Simulation summary

amorphous SiO2 with 4.1 OH per nm², reaction [C2H3O2]* + HfCp(OMe)3 → OMe* + [C2H3O2]Hf(C5H5)(OMe)2 (HfCp(OMe)3 = (cyclopentadienyl)trimethoxohafnium) at a full inhibitor layer of acetic acid (bound by AcOH + OH* → C2H3O2* + H2O; 3.4 per nm²), 1.45 nm² cell by r2SCAN+rVV10 (remark: one patch of a glass that a learned potential made; the slab has a lower form) => partial charge of the reacting Si atom at the transition state from Bader analysis 3.34 e, partial charge of the reacting Hf atom at the transition state from Bader analysis 2.52 e